Computed values

InBaAs (Pnma)
functional: derived from the RPA on formation and cohesion (on r2SCAN's orbitals)
RPA heat of formation per unit mass: 0.821 kJ/g

chalcopyrite SnMgP₂
functional: derived from the RPA on formation and cohesion (on r2SCAN's orbitals)
RPA heat of formation per unit mass: 0.851 kJ/g

NiTaAs (Pnma)
functional: derived from the RPA on formation and cohesion (on r2SCAN's orbitals)
RPA heat of formation per unit mass: 0.418 kJ/g

Sc3AlC2 (P63/mmc)
functional: derived from the RPA on formation and cohesion (on r2SCAN's orbitals)
RPA heat of formation per unit mass: 1.460 kJ/g